* Ni2InGe (space group P21/m): r²SCAN real permittivity ε′ at 633 nm -6.1, Im(ε) at 633 nm 15